First-principles data

DFT (PBEsol) gives CsK<sub>3</sub>Pd<sub>2</sub>Cl<sub>8</sub> in Fmmm, orthorhombic an average bond length from K to its 8 closest atoms of 3.254 Å.
DFT (LDA) gives CsK2Cl3 in C2/m an average bond length from K to its 8 closest atoms of 3.263 Å and an average bond length from Cs to its 8 closest atoms of 3.309 Å.